DFT results

With B2GP-PLYP-D3(BJ)//ωB97X-D3(BJ), we obtain for the gas-phase dissociative electron attachment e⁻ + Zr(NCO)(OMe)3 → Zr(NCO)(OMe)2⁻ + OCH3 (remark: not checked against measurements) an Eth (thermochemical, 0 K) of 4.34 eV.

With DFT (r2SCAN), we obtain for an In atom (bonded to 6 O; 3.99 Å from the defect) at interstitial H (charge -1; as H on metal; nearest metals Ga at 1.6 Å, Ga at 2.5 Å, Ga at 2.5 Å, In at 2.9 Å and Ga at 3.2 Å) in amorphous ternary oxide containing indium and gallium in a mole ratio of 1 to 1 (remark: not checked against measurements; a learned potential made the glass; usually not the lowest form at this charge; without the cell's charged background, about 0.2 eV higher per unit of positive charge; with the core hole its sign may differ) an initial-state indium 1s core-electron binding energy minus its mean value in the film without defects of -0.14 eV and a ΔEB(In 1s, initial state) with respect to the same site in the defect-free cell of -0.01 eV.

With r2SCAN molecular dynamics, we obtain for one impact of a neutral 5 eV H atom on bare Cu(111) (incident along the normal, on a line that passes 0.71 Å from Cu at the top and 1.90 Å from Cu at the top, slab at 0 K) (remark: the total energy wasn't well conserved; one trajectory, not a mean; leaves out the loss to the electrons, which may be larger) a maximum Cu recoil energy in the slab of 0.17 eV.

Calculations on the C_i defect in α-quartz O2Si (defect charge +1, electron spin 1/2, point symmetry ~C1) with hybrid DFT (HSE06) (remark: a lower, rearranged state exists) yield a combined contribution of all carbon atoms to the net spin magnetisation of 0.22 electrons, a combined contribution of all oxygen atoms to the net spin magnetisation of 0.58 electrons and a combined contribution of all silicon atoms to the net spin magnetisation of 0.20 electrons.